[PBEsol ΔSCF on r2SCAN+rVV10 geometries] adsorbate-free Co(0001), surface Co atom (bonded to 9 Co, and to 2 C of the adsorbate; 0.1 Å above the adsorbate-free surface's top heavy atom; one of 3 alike) beside intact adsorbed thiophene, surface coverage 1.19 nm⁻² (remark: its lab check passed, but had no case like this; at best metastable, as a reacted form is lower; about the mean of a spin-split line): Co 2p3/2 CLS relative to the substrate component = -0.07 eV